wet-etch step in which H3PO4 in water breaks the Si-O bond of the SiO2 cluster model Si(OSiH3)2(OCH3)-OSiH3, 3 further explicit waters, etchant at 1 mol/L, an alternative to the lowest path found, associative path by ωB97M-V/C-PCM//B3LYP-D4 (remark: this method missed its lab check) -> Gibbs energy barrier at 25 °C (largest rise from the reactants or any minimum reached first) 71.9 kJ/mol
the aqueous oxidation of the Ge-Si bond of Ge(SiH3)3-SiH3 (a cluster model of SiGe) by H2O2 with HCl, 3 further explicit waters, etchant at 1 mol/L, its parts already together, one-step oxidation by ωB97M-V/C-PCM//B3LYP-D4 (remark: this method missed its lab check; ωB97M-V's barriers for Ge and SiGe are far above those from measured etch rates) -> Gibbs energy barrier at 25 °C (largest rise from the reactants or any minimum reached first) 139.1 kJ/mol, log10 of the Eyring rate per bond in s⁻¹ (25 °C, 1 mol/L of preassociated etchant) -11.6
the aqueous cleavage of the Nb-O bond of NbO(OH)2-ONbO(OH)2 (a cluster model of Nb2O5) by HCl, 3 further explicit waters, etchant at 1 mol/L, its parts already together, a path on which the metal first binds the new group by ωB97M-V/C-PCM//B3LYP-D4 (remark: this method missed its lab check; the metal has fewer neighbors than in many solids, so may react far more easily than its film; the metal may hold too few waters; ωB97M-V's barriers on metals are below measured ones; forms with a further bridge, which can be much lower, were left out) -> Gibbs energy barrier at 25 °C (largest rise from the reactants or any minimum reached first) 41.8 kJ/mol, log10 of the Eyring rate per bond in s⁻¹ (25 °C, 1 mol/L of preassociated etchant) 5.5
Si–O bond cleavage in SiF3-OSiH3 (a cluster model of SiO2) by HF2⁻ in aqueous solution, 6 further explicit waters, etchant at 1 mol/L, associative path by PBE0-D3(BJ)/SMD//B3LYP-D4 (remark: this method missed its lab check) -> Gibbs energy barrier at 25 °C (largest rise from the reactants or any minimum reached first) 36.3 kJ/mol, log10 of the Eyring rate per bond in s⁻¹ (25 °C, 1 mol/L of etchant) 6.4